According to DFT (r2SCAN), hexagonal Ir₂La₃PtZn₃ [P-62m, no. 189] has a volume of 21.1 Å³ per atom.

At the PBEsol+DMFT at 600 K, paramagnetic level, cubic AcNiO₃ [Pm-3m, no. 221] (double counting: following, kelvin: 600) shows an energy gap from paramagnetic DMFT of 0.0 eV, a DFT+DMFT mass enhancement factor of 2.7, a γ per formula unit (DMFT) of 8.0 mJ/(mol K²), a largest long-time local moment (z component, paramagnetic DMFT) of 0.5 μB and a largest equal-time local moment along one axis in DMFT of 1.35 μB.

According to DFT (r2SCAN), orthorhombic B₅CuScTi₂ [Cmcm, no. 63] (spin-restricted) has a shear modulus of 179 GPa and a Young's modulus of 414 GPa.

At the DFT (r2SCAN) level, cubic calcium copper titanium oxide [Im-3, no. 204] shows a formation energy of -2.58 eV atom⁻¹.